Simulation summary

* low-density amorphous InGaZnO4 (5.24 g/cm³), O atom (bonded to 1 In, 1 Ga and 1 Zn; 2.92 Å from the defect) at interstitial H (charge +1; as a hydroxyl; nearest metals In at 2.6 Å, In at 2.7 Å, Ga at 3.0 Å, Ga at 3.1 Å and Zn at 3.1 Å): r2SCAN (remark: not checked against measurements; a learned potential made the glass; without the cell's charged background, about 0.2 eV higher per unit of positive charge; with the core hole its sign may differ) ΔE_B(O 1s, initial state) with respect to the pristine-film O average -0.07 eV, O 1s binding energy shift in the initial-state approximation, relative to the same atom without the defect 0.04 eV
* gaseous OiPr, name: isopropoxyl radical: ωB97X-D3(BJ) Hirshfeld N_α − N_β for the CH group 0.07, Hirshfeld N_α − N_β for the O atom 0.82
* gaseous Nb(OEt)3⁻, doublet, anion of: triethoxoniobium: B2GP-PLYP-D3(BJ)//ωB97X-D3(BJ) (remark: spin-contaminated; the ion is at best metastable) change in electronic energy from doublet to quartet 0.10 eV
* unsupported (001) nanosheet comprising 6 cationic layers of m-HfO2 (P21/c), after adsorption of 1 HF per 26 Å² on each of the two surfaces: r2SCAN+rVV10 (remark: not checked against measurements) avg. M–OH bond length (surface OH, bound to 2 cations) 2.16 Å, ⟨q_Bader⟩ of μ_2-OH at the surface -0.68 e
* amorphous multicomponent oxide with In, Ga and Zn cations in a mole ratio of 3:1:2, In atom (with a share of the trapped electrons; neighbours O at 2.11, 2.15, 2.16, 2.28 and 2.41 Å; nearest metal In at 2.98 Å; 2.26 Å from the defect) at an O vacancy holding one H (charge -1; as H on metal; the missing O was bonded to 4 In; nearest metals In at 1.9 Å, In at 2.0 Å, In at 2.3 Å, In at 2.3 Å and Ga at 3.5 Å): r2SCAN (remark: a learned potential made the glass; metals trap two of the electrons, and in HSE06 such forms are almost never as stable as charge +1) number of s electrons gained within the atom's sphere on introducing the defect 0.06
* O vacancy near the interface of orthorhombic Hf0.5Zr0.5O2(100) on amorphous SiO2, 1.8 Å into the orthorhombic Hf0.5Zr0.5O2 from interface 1, total charge 0, reaction: the O vacancy + H2 → 2 H on its cations: HISS (remark: one path at one site in one model; an end point may not be fully relaxed; more than one step, with one saddle converged; the path dips below its end; not checked against measurements) reverse energy barrier 1.78 eV
* Rh(CH2CHCH2)2* → Rh(CH2CHCH2)(CH2CHCH)* + H* on Rh(111): r2SCAN+rVV10//rev-vdW-DF2 (remark: this method puts whole depositions too far uphill; the slab's lower magnetic state isn't used) ΔE_rxn (species adsorbed separately) -0.62 eV
* gas-phase reaction TiCl3(Me-amd) → TiCl3 + Me-amd, Me-amd: N,N'-dimethylacetamidinato: r2SCAN-D4//PBE0-D3(BJ) (remark: not checked against measurements) BDE at 298 K 348.9 kJ mol⁻¹
* gas-phase reaction Mo(CO)5(OH2) → Mo(CO)5 + H2O: a collision-limit estimate on PBE0-D3(BJ) (remark: not checked against measurements) maximum possible log10 k∞ at 200 °C, k∞ in s⁻¹ 8.1, maximum possible log10 k∞ at 300 °C, k∞ in s⁻¹ 9.5, maximum possible log10 k∞ at 400 °C, k∞ in s⁻¹ 10.5
* Hf0.5Zr0.5O2 in the non-polar Pbcn phase with W substituting on 6.25% of cation sites and cation vacancies on 3.12% of cation sites compensating the charge, σ = 0, single SQS configuration, Zr15Hf14W2O64: r2SCAN (remark: not checked against measurements) smallest of the three pseudocubic lattice parameters 4.969 Å, length of the middle pseudocubic axis 5.182 Å, longest pseudocubic lattice parameter 5.636 Å
* [Ce(C6H5O7)(H2O)6] in aqueous solution, capped square antiprismatic, doublet, ligand bound by 1 alcohol OH and 2 carboxyl O, protonated at coordinated alcohol O; ligand, in any protonation state: citrate: B3LYP-D4/C-PCM with no outer waters shortest Ce–ligand bond distance among the carboxyl O donors 2.436 Å, maximum Ce–O(carboxyl) bond distance 2.538 Å, bond length from Ce to the ligand's alcohol OH 2.505 Å, length of the shortest Ce–OH₂ bond 2.612 Å, maximum Ce–O distance to coordinated water 2.651 Å
* (101) surface of α-cristobalite SiO2 with a single-silanol density of 4.9 nm⁻², etch step (*O)3ZrF + HCl(g) → (*O)2ZrClF···*OH (HCl adding across the Zr-O back bond; Zr in place of the reacting Si atom), 1.63 nm² surface cell: transition-state theory on rev-vdW-DF2//r2SCAN+rVV10 (remark: r2SCAN+rVV10 missed its lab check on barriers; a lower adsorbed state, with the proton already passed, may exist) log₁₀[k(25 °C)/s⁻¹] for reaction from the adsorbed complex 8.9, log₁₀[k(250 °C)/s⁻¹] for reaction from the adsorbed complex 10.2, log₁₀[k(600 °C)/s⁻¹] for reaction from the adsorbed complex 10.9
* LuCu2 (space group #74), relaxed using the r2SCAN functional, a the shortest axis and c the longest: PBEsol + Boltzmann transport with a constant mean free path (remark: not checked against measurements) three-axis average of the transverse orbital MR at a field-mean free path product of 100 T nm 3.0 %, three-axis average of the transverse orbital MR at a field-mean free path product of 1000 T nm 64 %, longitudinal orbital magnetoresistance Δρ/ρ at Bℓ = 100 T nm, averaged over three axes 1.2 %, longitudinal orbital magnetoresistance Δρ/ρ at Bℓ = 1000 T nm, averaged over three axes 20 %
* amorphous multicomponent oxide with In, Ga and Zn cations in a mole ratio of 2:1:1, O atom (bonded to 1 In, 1 Ga and 1 Zn; 2.22 Å from the defect) at an O vacancy (charge +2; the missing O was bonded to 3 In and 1 Zn; nearest metals In at 2.1 Å, In at 2.4 Å, Zn at 2.5 Å, In at 2.8 Å and Zn at 3.1 Å): r2SCAN (remark: not checked against measurements; a learned potential made the glass; includes a lasting rearrangement of the glass; without the cell's charged background, about 0.2 eV higher per unit of positive charge; with the core hole its sign may differ) ΔE_B(O 1s, initial state) with respect to the pristine-film O average -0.17 eV, O 1s binding energy shift in the initial-state approximation, relative to the same atom without the defect 0.10 eV
* perovskite SrTiO3 with 1 La for Sr and 1 N for O in 8 formula units, lowest arrangement found, stress-free, space group C2, pseudocubic axes a ≤ b ≤ c, single domain at 0 K and fixed strain: LDA (remark: the same calculation in r2SCAN+rVV10 missed its lab check; functionals disagree on whether it's polar; the cell is polar, so this may be a frozen ferroelectric's response; omits the quantum motion that keeps real SrTiO3 non-polar) large-signal permittivity along c over ±1 MV/cm 189, polarization change ΔP along c under an applied field of 1 MV/cm 16.68 μC cm⁻², energy storage density at 1 MV/cm along c 6.25 J/cm³
* clean GaAs(110) surface, reaction Mg(C5H5)2(g) → MgC5H5* + C5H5* (dissociative adsorption; MgC5H5 goes to the Ga atom and C5H5 to the As atom) at two top atoms that surface each other across a trough (bare Ga and bare As), 1.35 nm² surface cell: r2SCAN+rVV10 (remark: not checked against measurements) adsorption energy before reaction (negative if bound) -0.91 eV, ΔE_rxn from the separated reactants to the product 0.95 eV
* interfacial Sn in a coherent heterostructure of Cu(111) and two h-BN layers, one solute per 0.66 nm² of interface, lattice-matched at 1:1 surface cells with a 0° twist, mismatch strain of 0.7% and 0.7% taken up by BN: RPBE+D4 (remark: the same calculation in r2SCAN missed its lab check; an idealized interface, with no sites tried inside the BN) effect of solute on work of separation, per solute atom, Rice-Wang (positive = cohesion-enhancing, negative = embrittling), Cu-side fracture surface carrying the solute -0.44 eV
* zero-bias junction of FE Hf0.5Zr0.5O2(001) (Pca2_1) with Ti-terminated TiN(111) on both sides, film thickness 8 cation planes, ordered cation arrangement, misfit strain taken up by rock-salt TiN, sharp interfaces, no domain walls, P measured from cubic fluorite: spin-polarized r2SCAN+rVV10 on geometries relaxed without spin (remark: the same calculation in r2SCAN+rVV10 missed its lab check; includes any change in the interface's bonding) change in electron Schottky barrier height on polarization reversal (P away from minus toward the electrode) 0.30 eV
* amorphous Ta2O5 surface bearing 4.7 OH groups per nm², reaction HfCp(OMe)3 → Hf(C5H5)(OMe)2* + OMe* (HfCp(OMe)3 = (cyclopentadienyl)trimethoxohafnium), 1.27 nm² supercell: rev-vdW-DF2//r2SCAN+rVV10 (remark: r2SCAN+rVV10 missed its lab check on barriers; crowded by its periodic images; one patch of a glass that a learned potential made; the saddle may be that of another motion; the slab has a lower form) apparent activation energy relative to the separated reactants -1.39 eV
* RhH(PF3)* decomposition to RhH* + PF3* on an Si-terminated MnP-type RhSi(011) slab with axes labelled so that b < a < c: rev-vdW-DF2 (remark: this method missed its lab check) forward activation barrier from the adsorbed reactant 1.48 eV
* gaseous SiF⁻, triplet, anion of: fluorosilylidyne radical: ωB97X-D3(BJ) zero-point energy E_ZP 0.041 eV, vibrational constant ω_e 664 cm^-1
* amorphous multicomponent oxide with In, Ga and Zn cations in a mole ratio of 1:3:6, O atom (neighbours Ga at 1.90 Å (which has 3 O), Zn at 1.96 Å (3 O), Zn at 2.02 Å (4 O), In at 2.31 Å (6 O); 2.3 Å from the defect) at an O vacancy holding one H (charge 0; as H on metal; the missing O was bonded to 2 In, 1 Ga and 1 Zn; nearest metals In at 1.9 Å, Zn at 2.0 Å, Ga at 2.6 Å, In at 2.6 Å and Zn at 3.0 Å): r2SCAN (remark: a learned potential made the glass; this form is never the stable one in HSE06) integrated s spin density within the atom's PAW sphere 0.006 electrons, α minus β p-electron population in the atom's PAW sphere 0.057 electrons
* gas-phase ligand exchange via proton transfer TiCl4 + HN(CH3)2 → Ti(N(CH3)2)Cl3 + HCl: transition-state theory with Eckart tunneling on ωB97M-V//ωB97X-D3(BJ) (remark: this method missed its lab check on rates) log10 rate constant (cm3 molecule-1 s-1, 100 °C, high-P limit) -20.8, log10 rate constant (cm3 molecule-1 s-1, 200 °C, high-P limit) -19.4, log10 rate constant (cm3 molecule-1 s-1, 300 °C, high-P limit) -18.4, log10 rate constant (cm3 molecule-1 s-1, 400 °C, high-P limit) -17.7
* Ruddlesden-Popper Sr2TiO4 with 4 Ca for Sr in 4 formula units, lowest arrangement found, stress-free, space group P-421m, the ideal Ruddlesden-Popper cell's axes a ≤ b: LDA (remark: the same calculation in r2SCAN+rVV10 missed its lab check) soft-mode frequency along the a axis 169 cm^-1, soft-mode frequency (E ∥ b) 169 cm^-1, frequency of the soft mode polarized along c 190 cm^-1, soft-mode fraction of the ionic dielectric constant along a 0.60, soft-mode fraction of the ionic dielectric tensor component ε_ion,bb 0.60, Δε_soft/ε_ion along c 0.12
* amorphous In-Ga-Zn oxide (In:Ga:Zn = 1:3:2), O atom (bonded to 1 In and 2 Ga; 3.57 Å from the defect) at an O vacancy (charge +2; the missing O was bonded to 2 In and 2 Zn; nearest metals In at 2.0 Å, In at 2.2 Å, Zn at 2.7 Å, Zn at 3.2 Å and Zn at 3.7 Å): LAK on r2SCAN geometries (remark: such values missed their lab check; a learned potential made the glass) electric quadrupole coupling constant C_Q of the O-17 nucleus 3.95 MHz
* wurtzite zinc monoxide, oxygen divacancy (VO–VO), spin magnetic moments of 0 and 1 μB in charge states +2 and +1, respectively: r2SCAN (remark: one charge is never the lowest (negative U); from an extrapolated curve; such barriers missed their lab check, and real ones can be far lower) electron capture barrier E_b (classical, CCD, initial charge state q = +2) 0.16 eV, ΔE_b for e⁻ capture (Marcus), initial charge state +2 0.17 eV, Marcus hole-capture barrier, q = +1 0.01 eV
* amorphous In-Zn oxide (In:Zn = 1:1), O atom (bonded to 2 In and 2 Zn; 3.00 Å from the defect) at interstitial H (charge -1; as H on metal; nearest metals Zn at 1.7 Å, In at 1.9 Å, Zn at 2.5 Å, Zn at 3.2 Å and In at 3.3 Å): LAK on r2SCAN geometries (remark: such values missed their lab check; a learned potential made the glass; usually not the lowest form at this charge) electric quadrupole coupling constant C_Q of the O-17 nucleus 2.68 MHz
* near-interface trivalent germanium (two Ge back bonds, one O back bond), GeO2 on Ge(001), 0.9 Å into the Ge from interface 1, total charge 0, reaction: Ge-H + HF → Ge-F + H2: HISS (remark: one path at one site in one model; not checked against measurements) relative energy of the initial configuration (zero: neutral passivated defect alone + gaseous HF) -0.02 eV, energy at the top of the reaction barrier, taking the isolated uncharged passivated site plus HF in vacuum as zero 1.93 eV, energy of the final state with respect to the neutral passivated site alone and a free HF molecule 0.03 eV, reaction energy at infinite separation of reactants and products -0.16 eV
* substitutional fluorine impurity (F_O) in an amorphous oxide of In and Ga in the atomic ratio 1:5, O site, d(Ga–O) = 1.85, 1.87, 1.95 Å in the defect-free cell, E_F = E_CBM, chemical potentials from ½F2 and ½O2: HISS (remark: a learned potential made the glass; not checked against measurements; one site in one model; may include the glass's own relaxation) charged-state formation energy (q = +1) 0.16 eV
* ZnF2(110), ligand transfer F* + Si(CH3)4 → CH3* + SiF(CH3)3, which hands CH3 to a top Zn atom (originally bonded to 5 F), 1.65 nm² surface cell: ωB97M-V//r2SCAN+rVV10 (remark: r2SCAN+rVV10 missed its lab check on barriers) intrinsic barrier from the adsorbed state 1.75 eV, E_TS relative to the separated reactants 0.84 eV, transition-state energy relative to the adsorbed products 1.33 eV, effective barrier including desorption, defined as the largest rise from any state to a later state 1.75 eV
* polar orthorhombic (Pca21) HfO2 with La on 6.25% of the cation sites and compensating vacancies on 1.56% of the O sites, biaxially strained (-1%) (111) film, one Hf30La2O63 special quasi-random supercell, monodomain state, direction 1 the long axis and direction 3 the polar axis, with P measured from fluorite: LDA (remark: not checked against measurements) elastic constant C11 409 GPa, elastic constant C22 384 GPa, elastic constant C33 380 GPa, elastic constant C23 138 GPa, elastic constant C13 139 GPa, elastic constant C12 170 GPa
* cubic aluminium arsenide, magnesium in an interstitial position (Mg_i): r2SCAN with HSE06 band edges (remark: a lower state may be missing; the guest may have taken a host atom's site; such peaks were too low in GaN) vertical emission energy for radiative hole capture by the 0 state 1.03 eV